First-principles data

HSE06 gives monoclinic Y6C2NTe3(010) (C2/m) (slab thickness = 16.9 Å) (remark: doubtful: it includes the strain energy of another functional's geometry) a γ_surf of 1.21 J/m².

r2SCAN predicts that neutral interstitial O (O_i) in orthorhombic Cs2Pd2CoS4 (Fmmm) (36-site supercell) has a maximum host-atom displacement of 0.279 Å.

PBEsol predicts that a Si atom occupying a C lattice site (Si_C) in rhombohedral RbCrC2O6 (R-3) (sublattice concentration 1/8) has a M_tot per cell of 12 Bohr magnetons and a largest local spin magnetic moment μ_spin of 2.557 Bohr magnetons.

revM06 gives monoclinic Ga2Te2S3 (C2/m) a theoretical energy gap of 2.42 eV.

HSE06 gives tetragonal ZrAu2Al2(100) (P4/nmm) (slab thickness = 8.1 Å) a DOS within ~0.2 eV of E_F of 0.426 states/eV per atom.

GAM gives tetragonal V8Pt(101) (I4/mmm) (slab thickness = 11.4 Å) an E_vac − E_F of 3.62 eV.

PBEsol gives Zr2TiN (P63/mmc) a DOS within ~0.2 eV of E_F of 0.945 states/eV per atom.

PET-MAD-S 1.6 (machine-learned potential) gives rhombohedral SiSbTe3 (R-3) (remark: doubtful: it includes the strain energy of another functional's geometry) an E_form of -0.18 eV atom⁻¹.

HSE06+SOC gives Ir substituting for Al in zinc-blende AlP (F-43m) (1 in 27) a maximum on-site orbital magnetic moment (absolute value) of 0.324 Bohr magnetons.

LDA predicts that monoclinic Cs2Rh2SeS3 (Cm) (remark: doubtful: it includes the strain energy of another functional's geometry) has an E_form of -0.95 eV atom⁻¹.

HSE06 predicts that the (110) surface of YPdAuIn (F-43m) (9.6 Å film) has a DOS within ~0.2 eV of E_F of 0.503 states/eV per atom.

HSE06 gives rhombohedral Sc4RhCu2Ga(10-10) (R-3m) (slab thickness = 4.0 Å) an E_vac − E_F of 3.20 eV.

r2SCAN predicts that a neutral In vacancy (site 5 of 7) in In7GaP7As (Pm) (32-atom cell, from the pure elements) has an E_form of 4.39 eV.

r2SCAN+rVV10 gives a neutral Co vacancy defect (Vac_Co) (site 1 of 3) in tetragonal La2Co3NiSi4 (P-4m2) (30-site supercell) (remark: doubtful) a DOS within ~0.4 eV of E_F of 0.596 states/eV per atom, a near-E_F spin polarization of 12.05 %, a M_tot per cell of 6.141 Bohr magnetons and a largest local spin magnetic moment μ_spin of 1.197 Bohr magnetons.

LAK predicts that the (11-20) surface of LiGeBiTe3 (P3m1) (4.3 Å film) has a theoretical energy gap of 1.34 eV.

r2SCAN gives tetragonal MoPd3 (I4/mmm) a DOS within ~0.4 eV of E_F of 0.746 states/eV per atom.

rVV10 predicts that a S atom occupying a Se lattice site (S_Se) in 1T-VSe2 (sublattice concentration 1/18) has a DOS within ~0.4 eV of E_F of 0.699 states/eV per atom, a near-E_F spin polarization of 25.60 %, a M_tot per cell of 6.847 Bohr magnetons and a largest local spin magnetic moment μ_spin of 0.840 Bohr magnetons.

optB88-vdW predicts that ZnSiO3 ilmenite(11-20) (slab thickness = 9.5 Å) has an ionization potential of 7.17 eV.

r2SCAN gives a Na atom occupying a Li lattice site (Na_Li) in rhombohedral LiIrF6 (R-3) (sublattice concentration 1/4) an a-axis lattice constant of 5.038 Å, a c of 13.95 Å, an average distance from the impurity site to the 6 nearest atoms of 2.211 Å and an atomic volume change ΔΩ/Ω_0 of 4.719 %.

r2SCAN+D3(BJ) predicts that a P atom occupying a S lattice site (P_S) (3-fold site) in monoclinic Sb2STe2 (Cm) (sublattice concentration 1/6) has a substitution energy of 1.21 eV.

LDA predicts that cubic CrRh3(111) (Pm-3m) (slab thickness = 4.3 Å) has a theoretical energy gap of 0.00 eV.

SevenNet-0 (machine-learned potential) gives orthorhombic ordered Sr0.5Ca2.5Sn5 (Amm2) a Hill-averaged shear modulus G_H of 5.44 GPa, a modulus of elasticity (Hill average) of 15.41 GPa, a highest Γ-point phonon frequency of the simulation cell of 135.1 cm⁻¹, an excess enthalpy over a mechanical mixture of Cmcm Sr3Sn5 and Cmcm Ca3Sn5 of 6.367 meV/atom, a Voigt-Reuss-Hill Poisson ratio ν_VRH of 0.417 and a longitudinal wave velocity of the polycrystalline aggregate of 2.707 km/s.

PBEsol gives a (110) slab of Co2AlSi (slab thickness of about 8 Å, surface indexed in the ordered cell) (remark: doubtful: a missing or small moment may come from starting with too little spin, or none) a DOS within ~0.2 eV of E_F of 0.875 states/eV per atom.

MS0 gives orthorhombic Ir5Pt (Cmmm) a DOS within ~0.2 eV of E_F of 0.961 states/eV per atom.

BLYP gives monoclinic Si2C (P2/m) a theoretical energy gap of 0.00 eV.

BLYP gives tetragonal BaMg3La2 (P4/mmm) an E_form of -0.12 eV atom⁻¹.

HISS gives the (101) surface of Rh5Zn4Si (P4/mmm) (8.7 Å film) an E_vac − E_F of 3.97 eV.

r2SCAN+D4 gives rhombohedral Cd4ZnS4Se (R3m) an electron effective mass of 0.15 mₑ.

r2SCAN+SOC gives Sn substituting for Bi in Pd3AuBi2Sb6 (R-3) (1 in 8) (remark: doubtful: it includes the strain energy of another functional's geometry) a substitution energy of -0.18 eV.

r2SCAN gives trigonal TaMoAs2 (P-3m1) a DOS within ~0.4 eV of E_F of 0.426 states/eV per atom.

HISS gives an atomically thin sheet of monoclinic In2Ga2Se3Te (Pm) (1 ML) (remark: doubtful) an E_vac − E_CBM of 4.17 eV.

PBEsol gives the (010) surface of BaSiTe3 (P-1) (7.7 Å film) an ionization potential of 5.06 eV.